Simulation summary

| Compound | Space group | Case | expt. | Theory | Calculated smallest direct gap [eV] |
|---|---|---|---|---|---|
| zinc-blende CdTe | F-43m | at 4 GPa | CdTe (sphalerite, F-43m) at ambient pressure: band gap = 1.5 eV (at Γ) | PBEsol0 | 2.326 |
| rock salt barium sulphide | Fm-3m, no. 225 | - | smallest direct gap = 3.94 eV (NaCl structure, 2 K, at X) | PBE+SOC | 2.202 |